Q: What does TASK give for the (001) surface of InAlSe2 (C2/c) (9.8 Å film)?
A: The ionisation energy is 5.25 eV.

Q: What does r2SCAN give for neutral antisite Mo on the Ni sublattice (Mo$_{\mathrm{Ni}}$) in MoNiCu (P$\bar{6}$m2) (supercell of 36 atoms)?
A: The mean radial shift ⟨Δr⟩ of the defect's first neighbours (negative if inward) is 0.055 angstrom and the maximum host-atom displacement Δr$_{max}$ is 0.092 angstrom.

Task: estimate the r2SCAN result for a neutral Ga interstitial in In2GaAl3Sb6 (P3m1) (36-atom cell, from the pure elements) (remark: doubtful).
Answer: defect formation enthalpy ΔH$_{f}$ 2.04 eV

Q: What does HSE06 give for a (101)-oriented ordered TaW$_{0.8}$Mo$_{0.2}$ surface (P4/mmm) (thickness t = 12.6 Å) (remark: doubtful: it includes the strain energy of another functional's geometry)?
A: The surface energy is 3.61 J/m^2.